Calculated properties

[rVV10] BiSb3S4Te2 (space group #6): mean Bi–neighbor distance (3 nearest neighbors) = 2.918 angstrom, mean Sb–neighbor distance (3 nearest neighbors) = 2.710 angstrom